First-principles data

- InP₂Rb₂S₇ (space group C2/m, #12): r²SCAN+rVV10 ΔH_f -0.85 eV atom⁻¹
- O₁₃P₃Sn₃ (space group P2₁/m, #11): DFT-r2SCAN ΔH_f -2.03 eV atom⁻¹
- Pt₂Y₂Zn₁₅ (space group R3̄m, #166): DFT-r2SCAN ΔH_f -0.40 eV atom⁻¹
- CeInNa₂Te₄ (space group P2/m, #10): r²SCAN+rVV10 ΔH_f -1.10 eV atom⁻¹
- C11H20AuClN4O (space group P-1): r²SCAN+rVV10 ΔH_f -0.17 eV atom⁻¹
- Cu₃Sb₄Sc₃ (space group I4̄3d, #220): DFT-r2SCAN ΔH_f -0.62 eV atom⁻¹
- Cs2ZnPo2 (space group Ibam): r²SCAN+rVV10 ΔH_f -0.90 eV atom⁻¹
- B₂Ir₃Tm (space group P6/mmm, #191): DFT-r2SCAN ΔH_f -0.77 eV atom⁻¹
- LaPtTe (space group C2/m, #12): r²SCAN+rVV10 ΔH_f -1.38 eV atom⁻¹
- Ga₄RuY (space group P2₁/m, #11): DFT-r2SCAN ΔH_f -0.51 eV atom⁻¹
- Ag4Zn (space group R-3m): DFT-r2SCAN ΔH_f 0.00 eV atom⁻¹
- BaMoO₆Pa (space group P3̄1c, #163): DFT-r2SCAN ΔH_f -3.04 eV atom⁻¹
- BrCaS₂Sb (space group C2/m, #12): r²SCAN+rVV10 ΔH_f -1.34 eV atom⁻¹
- Fe₂Rh (space group I4/mmm, #139): DFT-r2SCAN ΔH_f -0.19 eV atom⁻¹
- CaIr₂O₉Sr₃ (space group P2₁/c, #14): DFT-r2SCAN ΔH_f -2.19 eV atom⁻¹
- CHfSbZr (space group P6̄m2, #187): DFT-r2SCAN ΔH_f -0.87 eV atom⁻¹
- Ni₂PtRb₂Se₄ (space group Fmmm, #69): r²SCAN+rVV10 ΔH_f -0.75 eV atom⁻¹
- HfZn₅ (space group P6̄2m, #189): DFT-r2SCAN ΔH_f -0.10 eV atom⁻¹
- Cd₂Er (space group P6/mmm, #191): DFT-r2SCAN ΔH_f -0.36 eV atom⁻¹
- Ge₂In₂La₅ (space group Cmce, #64): DFT-r2SCAN ΔH_f -0.72 eV atom⁻¹
- Au₅Sb (space group Cmmm, #65): DFT-r2SCAN ΔH_f 0.09 eV atom⁻¹
- B₄Mn₃Mo₃ (space group Amm2, #38): DFT-r2SCAN ΔH_f -0.44 eV atom⁻¹
- La2NS (space group R-3m): DFT-r2SCAN ΔH_f -1.99 eV atom⁻¹
- Br₈NaNp₂ (space group P1̄, #2): r²SCAN+rVV10 ΔH_f -1.73 eV atom⁻¹